First-principles data

* BaSnGe2 (space group Cmcm), (001) surface, 10.4 Å film: revPBE+D3(BJ) density of states at the Fermi level 0.179 states/eV per atom
* Y3Sc3FeP2 (space group Amm2): PET-OMat-S (machine-learned potential) bulk modulus 68 GPa
* tetragonal AgInSe2(100) surface (space group P4/nmm, no. 129), t_film = 3.9 Å: WC density of states within about 0.2 eV of the Fermi level 0.212 states/eV per atom
* monoclinic ZrSiN2O(010) surface (space group Cc, no. 9), t_film = 8.6 Å: GGA-PBE surface energy 1.43 J/m²